DFT results

* LaGa4Al(110) (Cmcm), 4.3 Å slab: SG4 electronic density of states near the Fermi level (within about 0.2 eV) 0.505 states/eV per atom
* CaLa2Cu2O6(101) (I4/mmm), 3.7 Å slab: r²SCAN+D3(BJ) work function 4.94 eV
* HP2-SiS2 (P21/c), Li substituting for Si (site 2 of 3), 1 in 12: HSE06 calculated energy gap between occupied and unoccupied states 1.569 eV, net spin magnetic moment per cell 1 Bohr magnetons, maximum site-projected spin moment 0.307 Bohr magnetons
* La3Pt2Cu2Ge4 (Immm), neutral La-site vacancy (14-fold site), supercell of 33 atoms: r²SCAN+SOC electronic density of states near the Fermi level (within about 0.4 eV) 0.575 states/eV per atom